Simulation summary

We ran rev-vdW-DF2 on CNH(ads) → CN(ads) + H(ads) on Si-terminated IrSi(011), axes b < a < c, at an Si precoverage of 15.3 nm⁻² (cell cross-section 1.57 nm^2) (remark: the barrier may be far too high, as the path may not begin at the reactant's lowest pose; the layer is metastable) and found that its r(N···H) of the scissile bond in the transition structure is 1.21 Å, its transition-state imaginary-mode wavenumber with immobile slab atoms, sign dropped is 659 cm⁻¹, its net adsorbate charge at the transition state from Bader analysis is -0.60 e and its ZPE(TS) − ZPE(reactant state) is -0.22 eV.
We ran rev-vdW-DF2 on the reaction of adsorbed NH3 with adsorbed Cl to give adsorbed NH2 and adsorbed HCl on Rh(211) pre-covered with 5.6 Cl atoms per nm² (cell cross-section 1.07 nm^2) (remark: the layer rearranges into a higher form than its reference, and a lower one may exist) and found that its r(N···H) of the scissile bond in the transition structure is 1.61 Å, its H···Cl distance in the TS geometry (bond making) is 1.45 Å, its transition-state imaginary-mode wavenumber with immobile slab atoms, sign dropped is 706 cm⁻¹, its net adsorbate charge at the transition state from Bader analysis is -0.25 e and its ZPE(TS) − ZPE(reactant state) is -0.20 eV.
We ran rev-vdW-DF2 on N2H4* → NH2NH* + H* on Mo(321) precovered with 7.2 Cl/nm² (cell cross-section 1.11 nm^2) and found that its r(N···H) of the scissile bond in the transition structure is 1.37 Å, its transition-state imaginary-mode wavenumber with immobile slab atoms, sign dropped is 1231 cm⁻¹, its net adsorbate charge at the transition state from Bader analysis is -0.30 e and its ZPE(TS) − ZPE(reactant state) is -0.19 eV.
When the surface reaction NH3* + Cl* → NH2* + HCl* on the Al-terminated NiAl(100) surface is calculated with rev-vdW-DF2 (remark: a reactant or product has no intact minimum), the r(N···H) of the scissile bond in the transition structure is 1.74 Å, the H···Cl distance in the TS geometry (bond making) is 1.39 Å, the transition-state imaginary-mode wavenumber with immobile slab atoms, sign dropped is 210 cm⁻¹, the net adsorbate charge at the transition state from Bader analysis is -0.96 e and the ZPE(TS) − ZPE(reactant state) is -0.15 eV.